DFT results

| Crystal | Space group | System | Functional | Remark | Result |
|---|---|---|---|---|---|
| TiTaNbC3 | P3m1 | (11-20) surface, 9.3 Å film | DFT-LDA | - | DOS within ~0.2 eV of E$_F$ 0.369 states/eV per atom |
| NaLaAg2Zn2 | Cm | (010) surface, 9.3 Å film | DFT (PBE) | - | DOS within ~0.2 eV of E$_F$ 0.650 states/eV per atom |
| TiFe | Pm-3m | (110) surface, 8.2 Å film | DFT (PBEsol) | doubtful | DOS within ~0.2 eV of E$_F$ 0.960 states/eV per atom |
| NbOSe | P6$_3$mc | isolated sheet, N = 2 layers | LDA (VWN) | - | DOS within ~0.2 eV of E$_F$ 1.221 states/eV per atom |
| WMo2 | Fmmm | - | optB88-vdW | - | DOS within ~0.2 eV of E$_F$ 0.586 states/eV per atom; ⟨v$_F$⟩ 7.417 10⁵ m/s |
| theta-Al2Cu | I4/mcm | (100) surface, 11.9 Å film | DFT-LDA | - | DOS within ~0.2 eV of E$_F$ 0.405 states/eV per atom |
| NaZnSb | P4/nmm | (100) surface, 11.0 Å film | DFT (PBEsol) | - | DOS within ~0.2 eV of E$_F$ 0.077 states/eV per atom |
| CaC2-type YC$_2$ | - | (100) surface, 9.1-Å-thick slab | r2SCAN meta-GGA | doubtful | DOS within ~0.2 eV of E$_F$ 0.344 states/eV per atom |